V_O defect in the interface region of a-HfO2 on a-In3GaZn2O8, depth in a-In3GaZn2O8 = 1.2 Å, relative to interface 1 | TASK (remark: one site in one model; shallow levels aren't counted; the defect moves or rebonds away from this site; a lower structure may be missing) | thermodynamically stable charge state with EF at the valence band maximum of amorphous In3GaZn2O8: 2 e | charge state of lowest formation energy at the conduction band minimum of amorphous In3GaZn2O8: 0.00 e
missing O atom with N added, near the boundary of amorphous Al2O3 on amorphous In3GaZn2O8, depth in a-In3GaZn2O8 = 6.7 Å, relative to interface 2 | TASK (remark: one site in one model; shallow levels aren't counted; includes a wider rearrangement of the stack) | thermodynamically stable charge state with EF at the valence band maximum of amorphous In3GaZn2O8: 4 e | charge state of lowest formation energy at the conduction band minimum of amorphous In3GaZn2O8: -1 e